Computed values

Within r²SCAN+rVV10, orthorhombic BaCa3S4 in Cmmm, No. 65 ([001]–[100] shear strain: +4.5%) is found to have a strain energy of 8.579 meV atom⁻¹ and a τ of 2.423 GPa.
Lu6WS12 in R-3 was studied in GGA-PBEsol, where its average volume per atom equals 21.3 Å^3/atom.
Within GGA-PBEsol, hexagonal TaInS2 in P-6m2, No. 187 (+1.2% axial strain in the [0001] direction) is found to have a resistivity–mean free path product in the basal plane of 19.19 10⁻¹⁶ Ω m², a ρλ figure of merit for c-axis transport of 34.00 10⁻¹⁶ Ω m², a strain energy of 1.337 meV atom⁻¹ and a tension-positive uniaxial stress of 1.613 GPa.
Within MACE-MPA-0 (machine-learned potential), orthorhombic WV3C4 in Pmm2, No. 25 is found to have a GH of 152.5 GPa, an E_Hill of 399.9 GPa, a polycrystalline Poisson's ratio ν (Hill average) of 0.311, a longitudinal sound velocity vl (polycrystalline) of 8.192 km/s, a transverse acoustic velocity vT in polycrystalline form of 4.293 km/s and a Debye temperature ΘD from the average sound velocity of 671.5 K.